First-principles data

Formula & Space group & experimental value & Method & Remark & Formation energy [eV per atom] \\
\hline
orthorhombic disodium selenate & Fddd & formation enthalpy -254 kcal/mol (298 K) & LDA & - & -1.6 \\
ilmenite cadmium metastannate & - & - & PBEsol & - & -1.5 \\
rhombohedral ScGaO$_3$ & R$\bar{3}$ & - & optB88-vdW & doubtful: it includes the strain energy of another functional's geometry & -2.9 \\
trigonal Fe$_6$SnGe$_2$Si$_3$ & P3m1 & - & PET-OMat-S (machine-learned potential) & - & -0.2 \\
ZrSnS2Se2 & Pm & - & PBE+D3(BJ) & - & -0.9 \\
orthorhombic magnesium silicon nitride & - & - & PET-OMat-S (machine-learned potential) & - & -1.2 \\
triclinic ordered Na$_2$Mg$_{0.5}$Zn$_{0.5}$SiO$_4$ & P1 & - & r²SCAN & - & -2.5 \\
rhombohedral B$_2$CTe & R3m & - & rev-vdW-DF2 & - & 0.7 \\
hexagonal ordered Hf$_{0.5}$Zr$_{0.5}$ & P$\bar{6}$m2 & - & PBE & - & 0.0 \\
TaMoS4 & C2/m & - & PET-MAD-S 1.6 (machine-learned potential) & doubtful: it includes the strain energy of another functional's geometry & -1.1 \\
orthorhombic TiNbSi$_4$ & Amm2 & - & PBEsol & - & -0.6 \\
In2PSb & R-3m & - & PBE & - & 0.0 \\
orthorhombic diantimony pentoxide & Cmcm & Sb2O5 (C2/c): formation enthalpy -232 kcal/mol (298 K) & PBEsol & - & -1.2 \\
monoclinic In$_2$Al$_5$AsSb$_6$ & Cm & - & r²SCAN & - & -0.3 \\
Sn2GeSi5 & Cm & - & r²SCAN & doubtful: it includes the strain energy of another functional's geometry & 0.1 \\
monoclinic Th$_3$B$_2$C$_3$ & P2/m & - & PBEsol & - & -0.4 \\
CdInAlO4 & R3m & - & PBE & - & -1.9 \\
monoclinic ordered In$_{0.6}$Al$_{0.4}$P$_{0.6}$As$_{0.4}$ & Cm & - & PBE+D3(BJ) & doubtful: it includes the strain energy of another functional's geometry & -0.3 \\
orthorhombic titanium monosilicide & Cmmm & TiSi (Pnma): formation enthalpy -164.6 kJ/mol (298 K) & PBE & doubtful: it includes the strain energy of another functional's geometry & -0.5 \\
rhombohedral RbAuC$_2$N$_2$ & R$\bar{3}$ & - & PBE & - & -0.2 \\
monoclinic hafnium(IV) selenide & P2$_1$/c & - & PBE & doubtful: it includes the strain energy of another functional's geometry & -1.2 \\
trigonal ordered CdS$_{0.5}$Se$_{0.5}$ & P3m1 & - & PBE+D3(BJ) & doubtful: it includes the strain energy of another functional's geometry & -0.6 \\
cubic aluminium antimonide & F$\bar{4}$3m & formation enthalpy -12.034 kcal/mol (298 K) & PBEsol & - & -0.1 \\
monoclinic ordered Ga$_{0.25}$Al$_{0.75}$As & Cm & - & r²SCAN & doubtful: it includes the strain energy of another functional's geometry & -0.6 \\
hexagonal TaW$_3$Se$_8$ & P$\bar{6}$m2 & - & PBE+D3(BJ) & - & -0.6 \\
monoclinic Mg$_2$Zn$_4$S$_3$Te$_3$ & Cm & - & PET-OMat-S+D3(BJ) (machine-learned potential) & - & -0.7 \\
A-type scandium(III) oxide & - & Sc2O3 (cubic, Ia-3): formation enthalpy -1908.3 kJ/mol (298 K) & MACE-MPA-0 (machine-learned potential) & - & -3.6 \\
CaPbB4C4 & I422 & - & r²SCAN & doubtful: it includes the strain energy of another functional's geometry & -0.1 \\
chalcopyrite zinc germanium diarsenide & - & formation enthalpy -73.2 kJ/mol & PBEsol & doubtful: it includes the strain energy of another functional's geometry & -0.1 \\
SnC3Si12 & P3m1 & - & PBE & doubtful: it includes the strain energy of another functional's geometry & 0.3 \\
Pb4TeS2Se & Pmmm & - & WC & doubtful: it includes the strain energy of another functional's geometry & -0.4 \\
orthorhombic CoMnCTe & Pmn2$_1$ & - & PBEsol & - & 0.2 \\